r²SCAN predicts that ZrSi₂ in P6₂22 has an interband part of Im ε(ω) at a photon energy of 0.5 eV of 44, an interband part of Im ε(ω) at a photon energy of 0.75 eV of 29, an interband part of Im ε(ω) at a photon energy of 1 eV of 24, an interband part of Im ε(ω) at a photon energy of 1.25 eV of 21, an interband part of Im ε(ω) at a photon energy of 1.5 eV of 22 and an interband part of Im ε(ω) at a photon energy of 2 eV of 22.
r²SCAN predicts that CrMn₂AlC in P4/mmm has an interband part of Im ε(ω) at a photon energy of 0.5 eV of 31, an interband part of Im ε(ω) at a photon energy of 0.75 eV of 22, an interband part of Im ε(ω) at a photon energy of 1 eV of 25, an interband part of Im ε(ω) at a photon energy of 1.25 eV of 24, an interband part of Im ε(ω) at a photon energy of 1.5 eV of 23 and an interband part of Im ε(ω) at a photon energy of 2 eV of 16.